First-principles data

wurtzite MgS, started as Cmc21; B3LYP; calculated band gap 4.99 eV